## cubic yttria (Ia-3, no. 206), silicon dopant on an yttrium site, charge +2, spin 1/2, on the Y site with 6 O at a mean 2.28 Å, about C1 symmetry, nucleus: O with 1 Si at 1.68 Å and 3 Y at 2.53 to 2.79 Å, 2.92 Å from the atom with the most spin
DD-PBE0 on HSE06 geometries results
isotropic ¹⁷O hyperfine coupling a: -2.79 MHz
axial ¹⁷O hyperfine coupling b (A∥ = a + 2b): -4.84 MHz
quadrupole coupling eQVzz/h of ¹⁷O: -4.05 MHz
net spin on the atom (in its Voronoi cell): 0.025 electrons

## H transfer to the surface (Si2H6* → SiH3SiH2* + H*) on the Si-terminated CoSi2(111) slab with a preadsorbed Co layer of 5.4 atoms nm⁻², 1.12 nm² cell
harmonic transition-state theory on rev-vdW-DF2 results
remark: this method missed its lab check on clean surfaces' barriers; no saddle was found on the path; may be too fast, as any rise to the separated fragments isn't counted; a reactant or product has no intact minimum
log10 of the backward rate constant in s⁻¹ (300 °C, per site at unit coverages): 8.0

## clean α-Fe2O3(01-12) surface, reaction Fe(OCH3)* + CH3OH(g) → Fe(OCH3)2* + H* (on O) at a top Fe atom (originally bonded to 5 O), 1.35 nm² cell
rev-vdW-DF2//r²SCAN+rVV10 results
remark: not checked against measurements
reaction energy of the ligand's uptake: -0.56 eV

## fcc Al Σ3(112)[1-10] symmetric tilt GB with Cu solute, substituting for Al, 2.56 solute atoms per nm²
LAK + Landauer transport results
remark: the same calculation in r2SCAN missed its lab check on pure metals' clean boundaries; the solute changed the boundary's structure; may not be converged
specific resistance added to the clean boundary's: -0.005 fΩ m²
specific resistance: 0.346 fΩ m²
mean electron reflection probability: 32.4 %
Landauer conductance per area: 0.9367 ×10¹⁵ S/m²

## O interstitial near the interface of SiO2 on both c-plane faces of 4H-SiC (model no. 3), 0.7 Å into the amorphous SiO2 from interface 1, the Si face, (0001), of 4H-SiC against SiO2, bonded to 1 C + 1 Si at charge +2, bonded to 2 Si at charge -2
HSE06 results
remark: one site in one model; a metastable level; this method missed its lab check
vertical level above valence band of 4H-SiC (charge +2 to +1): 1.74 eV
relaxation energy after the vertical transition (charge +2 to +1): 1.12 eV
mass-weighted displacement ΔQ between the charge states (+2/+1): 2.7 amu^½ Å

## aqueous cleavage of the Si-O bond of Si-OH at a corner of the cage Si4O6, whose other corners bear H (a cluster model of SiO2) by HF, 3 further explicit waters, etchant at 1 mol/L, associative path
ωB97M-V/C-PCM//B3LYP-D4 results
remark: this method missed its lab check
Gibbs energy of the reactant complex relative to the separated reactants (25 °C): 24.2 kJ/mol
Gibbs energy of the third transition state relative to the separated reactants (Si-O breaks, 25 °C): 38.0 kJ/mol

## amorphous In-Ga-O with In:Ga = 1:5, In atom (bonded to 5 O; 3.66 Å from the defect) at an O vacancy (charge +2; the missing O was bonded to 1 In and 2 Ga; nearest metals Ga at 1.9 Å, In at 2.2 Å, Ga at 2.3 Å, Ga at 3.2 Å and Ga at 3.3 Å)
r²SCAN results
remark: not checked against measurements; a learned potential made the glass; without the cell's charged background, about 0.2 eV higher per unit of positive charge; with the core hole its sign may differ
initial-state In 1s binding-energy shift (relative to its element's mean in the defect-free film): 0.13 eV
initial-state In 1s binding-energy shift (relative to the same atom without the defect): -0.28 eV

## Cl⁻ production by DEA to gas-phase ScCl2(NiPr2) with ScCl(NiPr2) as the neutral fragment
B2GP-PLYP-D3(BJ)//ωB97X-D3(BJ) results
remark: not checked against measurements
thermochemical threshold energy at 0 K: 1.97 eV

## amorphous In-Zn-O with In:Zn = 2:1, In atom (bonded to 4 O and 1 H; to 5 O without the defect; 1.93 Å from the defect) at an O vacancy holding one H (charge +1; as H on metal; the missing O was bonded to 1 In and 2 Zn; nearest metals Zn at 1.9 Å, In at 1.9 Å, Zn at 2.4 Å, In at 3.4 Å and In at 3.5 Å)
HSE06 on r²SCAN geometries results
remark: such values missed their lab check, which had only other elements; a learned potential made the glass
quadrupole coupling C_Q of ¹¹⁵In: -296 MHz

## MoP (P-6m2), B migration by the interstitial mechanism, at the highest saddle for diffusion along [001], B next to 3 Mo and 3 P
r²SCAN results
vibrational energy ħω of B in the fixed host (lower of two modes across the path): 72 meV
vibrational energy ħω of B in the fixed host (higher of two modes across the path): 72 meV

## the reaction Zn(C2H5)Cl* → ZnCl* + C2H5* on Ir(111)
optB88-vdW//rev-vdW-DF2 results
remark: the same calculation in rev-vdW-DF2 missed its lab check
energy of the transition state relative to the gas-phase reactant: -1.26 eV

## clean β-Ga2O3(010) slab, ordered monolayer of the phosphonic acid C6H7O3P (R-PO(OH)2 → RPO3H* + H*, R = phenyl, H* on a surface anion), 1.46 molecules per nm², 1 per cell
rev-vdW-DF2 results
remark: this kind of calculation missed its lab check; such tilts were far too large; protons moved, so the layer isn't quite the equation's product
tilt of the tails from the surface normal: 80 degrees

## wurtzite cadmium selenide (P63mc, no. 186), niobium dopant on a cadmium site
HSE06 results
emission width at 300 K (electron capture at charge +2): 0.30 eV

## bare amorphous HfO2, C atom (in C5H7O2; bonded to 3 H and C; one of 2 alike) of reacted acetylacetone (enol) (split into C5H7O2 (on Hf) and H (on O)), coverage 0.84 per nm²
r²SCAN+rVV10 results
remark: one small patch, and a learned potential made the glass; other products may be lower
bond length C-H: 1.09 Å
bond length C-C: 1.50 Å
height above the adsorbate-free surface's top heavy atom: 2.1 Å

## solid Fe(C7H5Cl2)(C5H5) (C7H5Cl2 has SMILES ClC(Cl)=C[c-]1cccc1), molecular crystal, space group P21/c, 4 formula units per primitive cell
rev-vdW-DF2 results
remark: this method missed its lab check on differences between like compounds; probably too high, as the crystal has no thermal expansion or disorder
sublimation entropy at 298 K and 1 bar: 225 J/(mol K)

## the gas-phase ligand exchange PtH(CH3)(CO)2 + BH3 → PtH2(CO)2 + BH2CH3
transition-state theory with Eckart tunneling on CCSD(T)//ωB97X-D3(BJ) results
remark: not checked against measurements; overstated, as the saddle lies below the reactants; its basis overbinds saddles with such heavy atoms, so the barrier is probably too low
log10 of the rate constant in cm³ molecule⁻¹ s⁻¹ (100 °C, high-pressure limit): -14.4
log10 of the rate constant in cm³ molecule⁻¹ s⁻¹ (200 °C, high-pressure limit): -14.2
log10 of the rate constant in cm³ molecule⁻¹ s⁻¹ (300 °C, high-pressure limit): -14.0
log10 of the rate constant in cm³ molecule⁻¹ s⁻¹ (400 °C, high-pressure limit): -13.9

## the reaction AlH3(N(CH3)3)* → AlH2(N(CH3)3)* + H* on Al/Ir-terminated IrAl(110) precovered with 9.8 F per nm², 1.02 nm² cell
rev-vdW-DF2 results
remark: this method missed its lab check on clean surfaces' barriers; the surface itself rearranges; a bond is so stretched that an adsorbate may be little more than its pieces; the layer rearranges into a lower form than its reference; it may split as it lands; the layer has a lower arrangement that the search missed; counts from the reactant's rearranged layer; the top may be too high, as its layer is in a higher form than the reactant's; the search may have missed a lower arrangement of the layer; may include a further rebuilding of the surface
activation barrier from the adsorbed reactant: 0.42 eV

## t-ZrO2 (space group P42/nmc) with 3.12% Mg on cation sites, 1.56% compensating V_O and 3.12% uncompensated V_O, each per O site, stress-free, one quasi-random Zr31MgO61 cell
r²SCAN+rVV10 results
mean Bader charge of Mg: 1.77 e
mean Bader charge of Zr: 2.62 e
mean Bader charge of O: -1.36 e

## dangling bond on Si back-bonded to one Ge, one O and one Si near the interface between SiO2 and Si0.5Ge0.5(001) strained to the Si lattice, 0.7 Å into the Si0.5Ge0.5 from interface 2, total charge 0, reaction: Si• + H2O → Si-OH + H
r²SCAN results
remark: one path at one site in one model; the released atom ends up bonded, not free; the bonds that change differ from those named; only one step of a longer route, starting from an intermediate; not checked against measurements
energy of the transition state relative to the neutral dangling bond alone and H2O in the gas: 0.58 eV
energy of the final state relative to the neutral dangling bond alone and H2O in the gas: -0.25 eV

## amorphous In-Zn-O with In:Zn = 1:1, Zn atom (neighbours O at 2.01, 2.01 and 2.04 Å; H at 1.68 Å; nearest metal Zn at 2.79 Å; 1.68 Å from the defect) at an O vacancy holding one H (charge +1; as H on metal; the missing O was bonded to 2 In and 2 Zn; nearest metals Zn at 1.9 Å, In at 2.1 Å, Zn at 2.6 Å, In at 3.0 Å and In at 3.6 Å)
HSE06 ΔSCF on r²SCAN geometries results
remark: not checked against measurements; a learned potential made the glass; without the cell's charged background, about 0.2 eV higher per unit of positive charge
core-level Zn 2p binding-energy shift (relative to its element's mean in the defect-free film): 0.13 eV

## ZnInGaO4 (R3m), As on O's site, ordered model, (1 Ga + 3 Zn)-coordinated O site, charge -1
r²SCAN + T-matrix results
remark: not checked against measurements; the defect's scattering is probably a little low; a charged defect's resonance can depend on the cell's size; the change in the bonds probably reaches beyond the atoms calculated; the real, disordered material conducts heat much less well
lowest resonant phonon-scattering frequency (sharp or broad, from the scattering phase shifts): 2.1 THz

## gaseous Si(vinyl)Cl2, name: dichloro(vinyl)silicon
binary-encounter-Bethe (BEB) theory on G0W0 levels//ωB97X-D3(BJ) results
remark: not checked against measurements
electron energy at the peak of the ionization cross section: 67 eV

## N on O's site near the interface of amorphous HfO2 on amorphous InGa3Zn2O8, 1.5 Å into the amorphous InGa3Zn2O8 from interface 1, at a site bonded to 2 Ga + 1 Hf
HSE06 results
remark: one site in one model
net spin moment (charge state 0): 1 μB
length of the N atom's shortest bond, to Ga (charge state 0): 1.889 Å
intrinsic atomic orbital (IAO) charge of the N atom (charge state 0): -0.65 e
largest Hirshfeld spin of one atom, on N (charge state 0): 0.77 μB

## formation of SiH2N(C(CH3)(NCH(CH3)2))(CH(CH3)2)* and H* from SiH3N(C(CH3)(NCH(CH3)2))(CH(CH3)2)* on the NiSi2(111) surface terminated by Si atoms
optB88-vdW//rev-vdW-DF2 results
remark: the same calculation in rev-vdW-DF2 missed its lab check; a lower, chelated state may have been missed
activation barrier from the adsorbed reactant: 0.84 eV

## amorphous Ga-Zn-O with Ga:Zn = 1:1, Zn atom (bonded to 4 O; 2.80 Å from the defect) at an O vacancy (charge +2; the missing O was bonded to 1 Ga and 3 Zn; nearest metals Ga at 2.2 Å, Zn at 2.7 Å, Zn at 2.8 Å, Zn at 2.8 Å and Zn at 3.1 Å)
HSE06 on r²SCAN geometries results
remark: such values missed their lab check; a learned potential made the glass; includes a lasting rearrangement of the glass
quadrupole coupling C_Q of ⁶⁷Zn: -13.3 MHz

## pristine Co(0001), Cl atom (bonded to 3 Co of the surface; one of 2 alike) of reacted WCl6 (split into Cl4W (on Co) and 2 × Cl (on Co)), coverage 1.19 per nm²
PBEsol ΔSCF on r²SCAN+rVV10 geometries results
remark: not checked against measurements; other products may be lower
core-level Cl 2p3/2 binding-energy shift (relative to Cl bonded to W in gaseous WCl6, after adding the adsorbate-free surface's work function): -1.91 eV

## beta-Si3N4 (0001) (clean surface), surface Si atom (bonded to 3 N and H; 0.4 Å below the adsorbate-free surface's top heavy atom) beside intact adsorbed Sn(NMe2)4, coverage 0.67 per nm²
r²SCAN on r²SCAN+rVV10 geometries results
remark: the surface is metastable, as it has a lower form
Bader charge of Si (ground state): 2.92 e
Bader charge of Si (with the core hole, counting its charge): 2.60 e

## single layer of WSe2, one impact of a neutral 25 eV Ar atom, incident along the normal, on a line that passes 0.51 Å from Se at the top and 1.48 Å from W 1.7 Å below the top, slab at 0 K
r²SCAN molecular dynamics results
remark: not checked against measurements; one trajectory, not a mean
kinetic energy of the reflected Ar: 6.98 eV
share of its energy that the reflected Ar keeps: 27.9 %
exit angle of the reflected Ar (from the normal): 31 degrees
scattering angle of the reflected Ar (from its incident direction): 149 degrees

## TiN(001)–amorphous SiO2–TiN(001) junction with O added at an areal density of 1.7 nm⁻², Si atom (bonded to 3 O at 1.66 to 1.74 Å and 1 Ti at 2.78 Å; 1.2 Å from the defect's centre; 2.6 Å into the amorphous SiO2 from the electrode's outer plane) at an O vacancy (1.9 Å into the amorphous SiO2 from the electrode's outer plane) in a stack
PBEsol ΔSCF on r²SCAN geometries results
remark: atoms' shifts narrowly missed their lab check; one small model of the interface; the shift's zero is unsure by a few tenths of an eV; the frozen core made Si's shifts 12% too large in test molecules
core-level Si 2p binding-energy shift (relative to the mean line 3 to 5.5 Å from the metal in the amorphous SiO2 without the defect): -1.97 eV
initial-state part of the Si 2p shift (relative to the mean line 3 to 5.5 Å from the metal in the amorphous SiO2 without the defect): -0.98 eV
final-state (screening) part of the Si 2p shift (relative to the mean line 3 to 5.5 Å from the metal in the amorphous SiO2 without the defect): -0.99 eV

## H3PO4-induced splitting of Al(OH)2(H2O)-SbH2 (AlSb model cluster) at its Al–Sb bond under aqueous conditions, 3 further explicit waters, etchant at 1 mol/L, a path on which the metal first binds the new group
ωB97M-V/C-PCM//B3LYP-D4 results
remark: this method missed its lab check; the change with temperature is unreliable; the metal has fewer neighbors than in many solids, so may react far more easily than its film; the metal may hold too few waters; ωB97M-V's barriers on metals are below measured ones
log10 of the Eyring rate per bond in s⁻¹ (80 °C, 1 mol/L of etchant): 8.1

## wurtzite GaN (P63mc), Be on Ga's site next to Mn on Ga's site, in its lowest form at each charge
HSE06 results
remark: not checked against measurements
transition level above valence band (+1/0): 0.98 eV
pressure coefficient of the transition level's height above the valence band (+1/0): -3 meV/GPa
pressure coefficient of the transition level's depth below the conduction band (+1/0): 41 meV/GPa

## reaction of ZrF4 with HBr to form ZrBrF3 and HF in the gas phase
PBE0-D3(BJ)//ωB97X-D3(BJ) results
remark: the same calculation in ωB97M-V missed its lab check on activation energies; the saddle lies below the separated products
activation enthalpy at 298 K (from separated reactants, singlet path): 9.7 kJ/mol